First-principles data

## a free-standing (11-20) film of 10 cation layers cut from wurtzite (P63mc) GaN, with 3 H2O taken up on each face per 29 Å² cell
one-shot HSE06 on r²SCAN+rVV10 orbitals and geometries results
remark: this method missed its lab check; sensitive to the arrangement of H; the k-mesh can miss a band edge
depth of the bulk valence band maximum below the average of the two surface vacuum levels: 6.23 eV

## freestanding (001)-oriented antipolar Pbca HfO2 thin film with a thickness of 6 cation layers, planes indexed in a 10.0 Å × 5.2 Å × 5.0 Å cell, no surface passivation, 2 substitutional Al (Hf site, top cation layer) and 1 vacant O site per 52 Å² cell
one-shot HSE06 on r²SCAN+rVV10 orbitals and geometries results
remark: not checked against measurements; the k-mesh can miss a band edge
ionization potential (IP) at the face nearest the dopants: 6.97 eV
ionisation energy of the far face: 7.85 eV
surface electron affinity on the side of the slab closer to the dopants: 1.95 eV
χ (surface far from the dopants): 2.83 eV
calculated electronic band gap (counting any surface states): 5.02 eV

## a free-standing (-111) film of 6 cation layers cut from monoclinic (P21/c) Hf0.5Zr0.5O2, Hf and Zr in alternate planes, bare, doped with 1 La for Hf and 1 F for O per 44 Å² cell, dopants in the middle layers
one-shot HSE06 on r²SCAN+rVV10 orbitals and geometries results
remark: not checked against measurements; the k-mesh can miss a band edge
surface ionization potential on the side where the vacuum level lies higher: 7.59 eV
IE (lower-E_vac face): 7.23 eV
electron affinity (EA) at the higher-vacuum-level face: 2.73 eV
electron affinity Eea of the termination with the lower vacuum energy: 2.37 eV
calculated electronic band gap (counting any surface states): 4.85 eV

## vacuum-separated ZrO2 (101) slab containing 6 cation planes and constructed from the tetragonal structure (space group P42/nmc), Miller indices referred to the 3.6 × 3.6 × 5.2 Å cell, 2 H2O per face, 2 Y_Zr + 1 V_O per 45 Å² surface cell, dopants in the middle layers
r²SCAN+rVV10 results
remark: not checked against measurements; sensitive to the arrangement of H; the k-mesh can miss a band edge
surface ionization potential on the side where the vacuum level lies higher: 6.88 eV
IE (lower-E_vac face): 6.50 eV
electron affinity (EA) at the higher-vacuum-level face: 2.64 eV
electron affinity Eea of the termination with the lower vacuum energy: 2.26 eV
calculated electronic band gap (counting any surface states): 4.24 eV